Simulation summary

DFT (PBEsol) run on Mn4PAs3 in Pm, +2.4% uniaxial strain along [001] finished: net magnetic moment μ = 0.76 μB/atom